DFT results

Compound; Symmetry; Method; Bandgap difference (lowest direct − fundamental, DD-r2SCANH) [eV]
SNAS (Sr₃Al₃NbSi₂O₁₄); -; DD-r²SCANH with spin-orbit coupling; 0.03
CuZn₂GaS₄; I-4, #82; DD-r²SCANH with spin-orbit coupling; 0.00